Calculated properties

Crystal; System; Theory; Charge on the Co atom from Hirshfeld population analysis (HPA) [e]; net Hirshfeld spin population at the Co site
gaseous CoCp(NCMe)⁺; quartet, rearranged, cation of: (acetonitrile)(cyclopentadienyl)cobalt; ωB97X-D3(BJ); 0.47; 2.56